Formula	Space group	experiment	Functional	Result
ZnLi<sub>4</sub>TeO<sub>6</sub>	Fdd2	-	HSE06	calculated direct band gap 5.10 eV; crystallographic density D<sub>x</sub> 4.71 g/cm3; signed distance to the hull of all other phases (positive above) -5 meV/atom
chalcopyrite BeGeP<sub>2</sub>	-	-	r2SCANh	calculated direct band gap 2.00 eV; calculated energy gap including spin-orbit interaction 1.61 eV; crystallographic density D<sub>x</sub> 3.43 g/cm3; signed distance to the hull of all other phases (positive above) -42 meV/atom
chalcopyrite MgSiP<sub>2</sub>	I-42d	band gap 2.03 eV (chalcopyrite), density 2.3 g/cm³ (chalcopyrite, 298 K, X-ray)	HSEsol	calculated direct band gap 1.84 eV; crystallographic density D<sub>x</sub> 2.32 g/cm3; signed distance to the hull of all other phases (positive above) -65 meV/atom
Gd2Mo3O12	P-421m	-	HSE06	calculated direct band gap 5.10 eV; calculated energy gap including spin-orbit interaction 5.08 eV